Computed values

- (100)-oriented tetragonal Ge3 Si1 Sn2 surface (I$\bar{4}$m2, #119), H-passivated thin film, t = 8.4 Å: DFT-PBEsol E$_{vac}$ − E$_{CBM}$ 3.77 eV
- BeZnS2 (Pmc21), (010) surface, 12.5 Å film: r2SCAN+D3(BJ) E$_{vac}$ − E$_{CBM}$ 2.65 eV
- (100)-oriented orthorhombic Cu1 Fr1 O2 surface (Cmcm, #63), t$_{film}$ = 8.2 Å: DFT-PBEsol E$_{vac}$ − E$_{CBM}$ 3.13 eV
- (001)-oriented monoclinic O3 Os1 Sr1 surface (C2/m, #12), t$_{film}$ = 16.4 Å: DFT-HSE06 E$_{vac}$ − E$_{CBM}$ 4.44 eV